Calculated properties

compound  space group  system  theory  remark  nearest-neighbour Co–F distance, charge state +3 [Å]
alpha-AlF3  R-3c  interstitial Co  DFT-HSE06  the guest may have taken a host atom's site  1.81